Simulation summary

[rev-vdW-DF2] decomposition of surface-bound CH2C(CH)O to surface-bound CH2C(C)O and hydrogen adatom on Ru(10-11): C-H distance in the transition state (breaking bond) = 1.48 Å, magnitude of the transition state's imaginary frequency (rigid slab) = 738 cm-1, net Bader charge on the adsorbate in the transition state = -0.96 e, zero-point correction to the forward barrier = -0.13 eV